low-density a-InGaZnO4 model with ρ = 5.53 g·cm⁻³, O atom (of a hydroxyl; neighbours Ga at 1.87 Å (which has 3 O), In at 2.18 Å (5 O); H at 0.984 Å; 0.98 Å from the defect) at an O vacancy holding two H (charge +2; as one H on metal and a hydroxyl; the missing O was bonded to 3 In and 1 Ga; nearest metals Ga at 1.9 Å, In at 2.3 Å, In at 2.4 Å, In at 2.6 Å and In at 3.5 Å) | HSE06 on r2SCAN geometries (remark: such values missed their lab check; a learned potential made the glass; includes a lasting rearrangement of the glass) | ¹⁷O C_Q 7.46 MHz | quadrupolar asymmetry parameter η_Q 0.44